Computed values

Within LAK on r²SCAN+rVV10 geometries, 2H-stacked WSe2 (P63/mmc) in which iron substitutes for 4.17% of the tungsten atoms (impurity density 6.7×10²⁰ cm⁻³) (bulk layered compound, periodically repeated neutral dopant, undoped r2SCAN+rVV10 lattice parameters, site symmetry -6m2, scalar-relativistic) (remark: not checked against measurements; another form is close in energy, and other methods may prefer it; the valence band edge is ill-defined) is found to have a mean energy of the lowest minority-spin Fe d level in the conduction band (above the valence band edge) of 1.53 eV, a bottom of the lowest minority-spin Fe d level in the conduction band (above the valence band edge) of 1.33 eV, a top of the lowest minority-spin Fe d level in the conduction band (above the valence band edge) of 1.73 eV, a filling of the lowest minority-spin Fe d level in the conduction band of 0.0 % and a share on Fe of the lowest minority-spin Fe d level in the conduction band of 49 %.